Calculated properties

Within HSE, As_Ge in α-GeSe [Pnma, No. 62] is found to have a distance between As and its nearest neighbor Se in the +1 charge state of 2.40 angstrom, an arsenic displacement from the lattice site in the +1 charge state of 0.28 angstrom, a distance between As and its nearest neighbor Se in the -1 charge state of 2.43 angstrom and an arsenic displacement from the lattice site in the -1 charge state of 0.85 angstrom.

Within HSE, Asᵢ in sphalerite ZnSe (remark: the guest may have taken a host atom's site) is found to have a distance between As and its nearest neighbor Se in the +3 charge state of 2.45 angstrom.

Within DD-RSH-CAM, As_Sb in orthorhombic Sb₂Se₃ (on the 4c site with 5 Se neighbours at a mean 2.84 Å) (remark: this charge state isn't settled) is found to have a distance between As and its nearest neighbor Se in the +2 charge state of 2.38 angstrom, an arsenic displacement from the lattice site in the +2 charge state of 0.44 angstrom, a distance between As and its nearest neighbor Se in the 0 charge state of 2.38 angstrom, an arsenic displacement from the lattice site in the 0 charge state of 0.26 angstrom, a distance between As and its nearest neighbor Se in the -2 charge state of 2.39 angstrom and an arsenic displacement from the lattice site in the -2 charge state of 0.85 angstrom.